crystal  case  method  remark  stable charge state q at E_F = E_V (Al0.25Ga0.75N) [e]  stable charge q at the Al0.25Ga0.75N conduction-band edge Fermi level position [e]
N vacancy near the interface of SiO2 on polar Al0.25Ga0.75N surfaces  0.7 Å into the Al0.25Ga0.75N from interface 2, the N face, (000-1), of Al0.25Ga0.75N against SiO2, at a site bonded to 1 Al + 2 Ga + 1 Si  HSE06  one site in one model; shallow levels aren't counted; the defect moves or rebonds away from this site; includes a wider rearrangement of the stack  3  0.00
(V_N + H) near the interface of polar-oriented Al0.25Ga0.75N with overlying Si3N4  Si3N4/Al0.25Ga0.75N interface #2 (N-polar, (000-1)), 1.4 Å on the amorphous Si3N4 side  HISS  one site in one model; shallow levels aren't counted; the passivant doesn't stay bonded at the defect; its depth differs with its charge  2  0.00